TiAl7 (Fm-3m) / r2SCAN / unit-cell parameter a: 7.979 Å / D_calc: 3.096 g/cm3 / average nearest-neighbor distance ⟨dNN⟩: 2.821 Å
K2NaInBr4 (P2/m) / PBEsol / low-frequency dielectric constant: 9.3
Sc4PSe3 (Pm-3m), -1% biaxial strain in the (111) plane / r2SCAN / theoretical electronic band gap: 0.00 eV
ZrTa2GaC2 (P63mc) / PBEsol / lowest optical phonon frequency at Γ (imaginary shown as negative): 49.88 1/cm / e-ph resistivity at room temperature (I ∥ ab): 25.64 μΩ cm / ρph(300 K) along c: 37.66 μΩ cm / λep: 0.338 / electronic mean free path ℓ at room temperature: 7.043 nm
wurtsalt ZnZrN2 / r2SCAN / unit-cell parameter a: 3.279 Å / length of lattice vector c: 5.275 Å / D_calc: 6.242 g/cm3 / average nearest-neighbor distance ⟨dNN⟩: 2.035 Å / mean nearest-neighbour (NN) distance of zirconium for a coordination number of 6: 2.231 Å
ScRhNiZn (F-43m) / PBEsol / electron-phonon resistivity at 300 K: 21.7 μΩ cm
LaIn2 (Fd-3m) / optB88-vdW / DOS within ~0.2 eV of EF: 0.657 states/eV per atom
RbSrCO3F (P-6m2), -1% biaxial strain in the (10-10) plane / PBEsol / theoretical electronic band gap: 4.28 eV